First-principles data

When Ga2AsSb (110) covered by NiAs is calculated with r2SCAN, the interfacial energy γ is 0.415 J/m^2. We ran r2SCAN on Mg on GaSb(001) and found that its interfacial energy γ is 0.134 J/m^2. We ran r2SCAN on Pt2Ge on InGaAs2(110) and found that its interfacial energy γ is 0.389 J/m^2. When InGaAs2 (110) covered by Cu is calculated with r2SCAN, the interfacial energy γ is 1.06 J/m^2.